Computed values

Formula	System	Method	Remark	Surface formation energy (mean of both faces, relative to the crystal and free NH3 at 0 K) [J/m2]	Energy with respect to the bulk monoclinic (P21/c) phase and isolated NH₃ at 0 K [meV per cation]	Integral adsorption energy per NH₃, starting from the uncovered film (negative for exothermic uptake) [eV]
unsupported 5-cation-layer ZrO₂ (101) slab cleaved from the tetragonal P42/nmc phase	indexing cell 3.6 Å × 3.6 Å × 5.2 Å, NH₃ uptake of 3 per 45 Å² per side	r²SCAN on r²SCAN+rVV10 geometries	not checked against measurements; it may have no barrier to the lower form; only metastable	0.4	190.1	-0.804